Simulation summary

Compound & Space group & Case & Method & Remark & Result & experimental value \\
\hline
wurtzite SiGe & - & -2.25% [1$\bar{1}$00] uniaxial strain & PET-MAD-S 1.6 (machine-learned potential) & - & volume 21 Å³/atom & - \\
4H-elemental silicon & P6$_3$/mmc & - & GW (G0W0 from PBE) & - & theoretical lowest direct bandgap 1.828 eV & Si (diamond, Fd-3m): smallest direct gap = 3.4 eV (approximate) \\
tetragonal Al$_2$LuLaO$_6$ & I$\bar{4}$2m & - & HSE06@PBE & - & theoretical lowest direct bandgap 5.635 eV & - \\
monoclinic In$_3$Sb$_3$SeTe$_8$ & Cm & - & PBE+D3(BJ) & - & theoretical E$_g$ 0.0 eV & - \\
cubic bismuth antimonide & F$\bar{4}$3m & - & LDA & - & DOS within ~0.2 eV of E$_F$ 0.510 states/eV per atom; average electron speed at the Fermi level 6.067 10⁵ m/s; ΔE (vs. P21/m phase) 330.3 meV atom⁻¹ & - \\
cubic rubidium aluminate & Fd$\bar{3}$m & biaxial ε$_∥$ = +1.6%, (001) plane & PBEsol & - & strain energy 2.036 meV atom⁻¹; ⟨σ$_∥$⟩ (tension positive) 1.327 GPa & - \\
rhombohedral Zr$_2$CSi & R$\bar{3}$m & external pressure of 2 GPa & LDA & - & DOS within ~0.2 eV of E$_F$ 0.353 states/eV per atom & - \\
tetragonal Ni$_2$SO & P4/mmm & - & PBE & doubtful & volume 11 Å³/atom & - \\